DFT results

Sc-Ni-Ir-Ga compound ScNiIrGa₄ (space group P4/mmm, No. 123) | DFT (r2SCAN) | magnetic moment 0.0 μB/atom
ordered Ba₂.₅Sr₀.₅O₅C (space group Pmc2₁, No. 26) | DFT (r2SCAN) | magnetic moment 0.0 μB/atom
10H-ZnS | hybrid DFT (HSE06) | theoretical band gap 3.4 eV [lab value: ZnS (zincblende, F-43m): band gap = 3.68 eV (300 K)]
Ta2VO6 (space group P42/mnm) | hybrid DFT (HSE06) | theoretical band gap 1.6 eV
ThI2F2 (space group I-42d) | hybrid DFT (HSE06) | theoretical least direct gap 4.11 eV
Nb₄O₅I₁₀ (space group C2, No. 5) | an optimally tuned hybrid with spin-orbit coupling | theoretical band gap 1.9 eV
BaGa₂GeSe₆ (space group P1, No. 1) | r2SCAN+rVV10 | volume 27 Å³/atom
rubidium silver palladium chloride RbAgPdCl₆ (space group R3, No. 146) | HSEsol | magnetic moment 0.0 μB/atom
barium bismuth ruthenium oxide BaBiRuO₅ (space group C2/c, No. 15) | DFT (r2SCAN) | magnetic moment 0.0 μB/atom
NbVBr₂Cl₂ (space group P2/c, No. 13) | r2SCAN+U+rVV10 | volume 23 Å³/atom
SrBiO₂Cl (space group P4/mmm, No. 123) | r2SCAN+rVV10 | density 6.18 g/cm³ | energy above competing phases 100 meV/atom | cohesive energy 4.50 eV/atom
Re3SbS3 (space group R-3) | hybrid DFT (HSE06) | theoretical band gap 1.1 eV
ordered ZrSe₂.₂₅S₀.₇₅ (space group Pm, No. 6), gap: HSE06, wavelength: 589, thickness: 500 | r2SCAN+rVV10 with independent particles and HSE06's gap, at long wavelengths | long-wave refractive index by independent particles 3.06 | long-wave birefringence by independent particles 0.661
AgO (space group P42/mmc) | PBEsol with the coupling to phonons | Sommerfeld coefficient γ 3.69 mJ/(mol K²)
Cs2HgSn (space group Cmcm) | DFT (PBE) | density 5.01 g/cm³ | energy above competing phases 12 meV/atom | cohesive energy 1.47 eV/atom
potassium manganese nitride KMn₂N₂ (space group I4/mmm, No. 139) | DFT (r2SCAN) | largest atomic moment 3.04 μB | magnetisation 0.00 T | size of the spin polarisation at Fermi level 0.0 % | lead of parallel spins over the best other order -282 meV per magnetic atom